{"formula": "isolated slab with 6 metal-atom layers built from bulk ferroelectric Pca21 ZrO2 in the (001) orientation", "case": "polar axis c, 1×2 cell, with 2 × (OH⁻ added on the positive face and H⁺ added on the negative face), doped with 1 Al for Zr and 1 interstitial H per 53 Å² cell, dopants in the outermost cation layer at the polarization's negative face", "xc": "r2SCAN+rVV10", "remark": "not checked against measurements", "reaction energy for Al doping that consumes corundum and H2O and yields monoclinic ZrO2 [eV per Al]": -0.823}
{"formula": "a free-standing (-111) film of 6 cation layers cut from monoclinic (P21/c) HfO2", "case": "bare, doped with 1 Al for Hf and 1 F for O per 44 Å² cell, dopants in the middle layers", "xc": "one-shot HSE06 on r2SCAN+rVV10 orbitals and geometries", "remark": "not checked against measurements", "solution energy (taking up corundum and HF and giving off monoclinic HfO2 and H2O) [eV per Al]": 0.575}